First-principles data

According to r²SCAN, TiVO4 (I-4m2) (started as F222) (remark: doubtful: it includes the strain energy of another functional's geometry) has a ΔHf of -2.9 eV atom⁻¹.
At the PW91 level, ZrO2 (P42/nmc) (-0.5% uniaxial strain along [001]) (remark: doubtful) shows a hole conductivity effective mass (directional harmonic mean) of 1.488 m_0.
According to MACE-MPA-0 (machine-learned potential), NbAlO4 (Pmma, #51) has a bulk modulus B0 of 47 GPa.
According to r²SCAN+D3(BJ), SiWO5 (I4mm, #107) (remark: doubtful) has an electron effective mass m* of 1.12 m_0.
According to PBEsol, ZnHgMgS3 (P3m1, #156) (-0.8% biaxial strain in the (0001) plane) has a volume per atom of 22 Å³/atom.
According to PBE, ScLiS2 (P3m1, #156) has a ΔHf of -1.6 eV atom⁻¹.
At the PBE level, Ga2AlInO6 (R3) (-3% biaxial strain in the (0001) plane) shows a lattice parameter a of 4.989 Å, a c-axis lattice parameter of 13.96 Å, a D_calc of 6.248 g/cm3, an average nearest-neighbor distance of 1.924 Å, a distance from gallium to the closest atom in its first coordination shell of 1.921 Å and a d_max from Ga to its first coordination shell of 2.087 Å.
According to SevenNet-l3i5 (machine-learned potential), Co4GeSi3 (P21, #4) has a volume per atom of 11 Å³/atom.